Calculated properties

1. Zr4HgC2Bi [P-6m2]: DFT (PBEsol) volume per atom 18 Å3/atom